{"formula": "cubic IrW", "sg": "Pm-3m", "case": "same cell size and shape as WAg", "xc": "WC", "density of states N(E) averaged over approximately EF ± 0.2 eV [states/eV per atom]": 1.711, "average electron speed at the Fermi level [10⁵ m/s]": 4.237}
{"formula": "CdI2-type platinum diselenide", "case": "under uniaxial strain of -1.2% in the [1-100] direction", "xc": "PBE+D3(BJ)", "density of states N(E) averaged over approximately EF ± 0.2 eV [states/eV per atom]": 0.234, "energy relative to the unstrained structure [meV atom⁻¹]": 1.211, "applied uniaxial stress (σ > 0 for tension) [GPa]": -1.615}
{"formula": "IrCoNi2Si4", "sg": "Pm", "xc": "BLYP", "density of states N(E) averaged over approximately EF ± 0.2 eV [states/eV per atom]": 0.361}
{"formula": "hexagonal MoP (molybdenum phosphide)", "sg": "P-6m2", "case": "+2.4% (0001) biaxial strain", "xc": "GGA-PBEsol", "density of states N(E) averaged over approximately EF ± 0.2 eV [states/eV per atom]": 0.452, "average electron speed at the Fermi level [10⁵ m/s]": 5.562, "energy relative to the unstrained structure [meV atom⁻¹]": 19.14, "mean biaxial stress (tension positive) [GPa]": 8.788}
{"formula": "orthorhombic NiPdCoFe", "sg": "Pmmm", "xc": "BLYP", "density of states N(E) averaged over approximately EF ± 0.2 eV [states/eV per atom]": 0.681, "average electron speed at the Fermi level [10⁵ m/s]": 3.755, "spin polarisation of the electronic states near the Fermi level [%]": -56.42, "largest local magnetic moment (spin contribution) [μ_B]": 2.817}
{"formula": "trigonal ZnHgOSe", "sg": "P3m1", "case": "same cell size and shape as HgZnOS", "xc": "GGA-PBEsol", "density of states N(E) averaged over approximately EF ± 0.2 eV [states/eV per atom]": 0.296, "average electron speed at the Fermi level [10⁵ m/s]": 2.666}
{"formula": "monoclinic NbTa2Se2Te4", "sg": "Cm", "case": "under uniaxial strain of +0.75% in the [001] direction", "xc": "LDA", "density of states N(E) averaged over approximately EF ± 0.2 eV [states/eV per atom]": 0.346}
{"formula": "monoclinic TaCrTe4", "sg": "P2/m", "xc": "LDA (VWN)", "density of states N(E) averaged over approximately EF ± 0.2 eV [states/eV per atom]": 0.453, "spin polarisation of the electronic states near the Fermi level [%]": -2.41, "largest local magnetic moment (spin contribution) [μ_B]": 2.581}
{"formula": "ε-Cu3Sn", "sg": "Pmmn", "case": "-3% uniaxial strain along [001], other dimensions held", "xc": "PBE+D3(BJ)", "density of states N(E) averaged over approximately EF ± 0.2 eV [states/eV per atom]": 0.255}
{"formula": "cubic CaRuO3", "sg": "Pm-3m", "case": "on the lattice of SrRuO3", "xc": "optB88-vdW", "density of states N(E) averaged over approximately EF ± 0.2 eV [states/eV per atom]": 0.453, "spin polarisation of the electronic states near the Fermi level [%]": -3.70, "largest local magnetic moment (spin contribution) [μ_B]": 1.310}
{"formula": "hexagonal PbTi3", "sg": "P6_3/mmc", "case": "+3.6% (0001) biaxial strain", "xc": "LDA (VWN)", "density of states N(E) averaged over approximately EF ± 0.2 eV [states/eV per atom]": 1.339}
{"formula": "tetragonal Ni3Pt3Fe2", "sg": "P-4m2", "case": "-3% (001) biaxial strain", "xc": "GGA-PBEsol", "density of states N(E) averaged over approximately EF ± 0.2 eV [states/eV per atom]": 0.909, "spin polarisation of the electronic states near the Fermi level [%]": -51.88, "largest local magnetic moment (spin contribution) [μ_B]": 2.969, "energy relative to the unstrained structure [meV atom⁻¹]": 25.31, "mean biaxial stress (tension positive) [GPa]": -11.05}